## Ba2Bi2O5 (P21/c)
DFT-r2SCAN results
d_min(Bi–first shell): 2.071 Å
d_max from Bi to its first coordination shell: 2.447 Å

## monoclinic Zn3Bi2S2Cl8 (C2/m)
PBE+D3(BJ) results
d_min(Bi–first shell): 2.663 Å
d_max from Bi to its first coordination shell: 3.063 Å

## NaBiTi2O6 (C2/m)
DFT-r2SCAN results
d_min(Bi–first shell): 2.307 Å
d_max from Bi to its first coordination shell: 2.369 Å

## monoclinic MnBiTe3 (C2/m)
rev-vdW-DF2 results
d_min(Bi–first shell): 3.072 Å
d_max from Bi to its first coordination shell: 3.106 Å

## monoclinic Bi2AuCuS4 (Pm)
DFT-PBEsol results
d_min(Bi–first shell): 2.742 Å
d_max from Bi to its first coordination shell: 3.410 Å

## monoclinic BiSb (bismuth antimonide) (P21/m)
DFT-PBE results
d_min(Bi–first shell): 3.032 Å
d_max from Bi to its first coordination shell: 3.529 Å

## BiSbS3 (C2)
DFT-PBEsol results
d_min(Bi–first shell): 2.629 Å
d_max from Bi to its first coordination shell: 2.860 Å

## monoclinic Au2BiSbS4 (Cc)
DFT-PBE results
d_min(Bi–first shell): 2.541 Å
d_max from Bi to its first coordination shell: 2.909 Å

## LiBiV2O7 (C2)
DFT-PBEsol results
d_min(Bi–first shell): 2.214 Å
d_max from Bi to its first coordination shell: 2.468 Å

## Li3Al2Bi2 (C2/m)
DFT-PBEsol results
d_min(Bi–first shell): 2.776 Å
d_max from Bi to its first coordination shell: 2.982 Å

## α-bismuth monoiodide
r2SCAN+D3(BJ) results
d_min(Bi–first shell): 3.028 Å
d_max from Bi to its first coordination shell: 3.126 Å

## Ba2BiTaO6 (C2/m)
DFT-PBEsol results
d_min(Bi–first shell): 2.337 Å
d_max from Bi to its first coordination shell: 2.341 Å

## Bi3SbPO4Cl (Cm)
DFT-PBE results
d_min(Bi–first shell): 2.176 Å
d_max from Bi to its first coordination shell: 2.368 Å

## monoclinic Ni3Sn2Bi2 (Cm)
DFT-PBEsol results
d_min(Bi–first shell): 2.644 Å
d_max from Bi to its first coordination shell: 2.807 Å

## Bi2Sb2S3Te3 (Cm)
PBE+D3(BJ) results
d_min(Bi–first shell): 2.742 Å
d_max from Bi to its first coordination shell: 3.209 Å